CsSnAsBr6 (P312) / r2SCAN+rVV10 / splitting of the top two valence bands 0.66 eV
Cs5IF4 (C2/m) / r2SCAN+rVV10 / splitting of the top two valence bands 0.83 eV
SrZn2Br6 (C2/c) / r2SCAN+rVV10 / splitting of the top two valence bands 0.00 eV
SrYAgS3 (P21/m) / DFT-r2SCAN / splitting of the top two valence bands 0.32 eV
Ca2(CN2)Cl2 (C2/m) / DFT-r2SCAN / splitting of the top two valence bands 0.02 eV
FrAlTe2 (C2/c) / r2SCAN+rVV10 / splitting of the top two valence bands 0.28 eV
Sr3Ce2ZrN6 (C2/m) / DFT-r2SCAN / splitting of the top two valence bands 0.04 eV
CsF5 (P63/mmc) / DFT-r2SCAN / splitting of the top two valence bands 0.00 eV
BaPtCl6 (R-3m) / r2SCAN+rVV10 / splitting of the top two valence bands 0.12 eV
Tm4N2S3 (C2/m) / DFT-r2SCAN / splitting of the top two valence bands 0.65 eV
Ba5Ge2Br2 (Cmce) / r2SCAN+rVV10 / splitting of the top two valence bands 0.00 eV
Rb3CdBr5 (I4/mcm) / r2SCAN+rVV10 / splitting of the top two valence bands 0.04 eV
C16H14S4 (P21/c) / r2SCAN+rVV10 / splitting of the top two valence bands 0.00 eV
Rb4OTe (Cmcm) / r2SCAN+rVV10 / splitting of the top two valence bands 0.00 eV
K2PmDySe4 (P2/m) / r2SCAN+rVV10 / splitting of the top two valence bands 0.00 eV
C6H10N4 (P21/c) / r2SCAN+rVV10 / splitting of the top two valence bands 0.01 eV
BaAg2GeF8 (P2/m) / DFT-r2SCAN / splitting of the top two valence bands 0.35 eV
Cs2WO4 (Pnma) / DFT-r2SCAN / splitting of the top two valence bands 0.00 eV
AgSbS (Pnma) / r2SCAN+rVV10 / splitting of the top two valence bands 0.12 eV
C6H8O6 (P21) / r2SCAN+rVV10 / splitting of the top two valence bands 0.02 eV
C13H8N2O5 (P-1) / r2SCAN+rVV10 / splitting of the top two valence bands 0.01 eV
Rb4PmAc3O8 (R-3m) / DFT-r2SCAN / splitting of the top two valence bands 0.00 eV
C16H28N2O10PtS4 (P-1) / r2SCAN+rVV10 / splitting of the top two valence bands 0.17 eV
Rb8O3F2 (C2/m) / r2SCAN+rVV10 / splitting of the top two valence bands 0.00 eV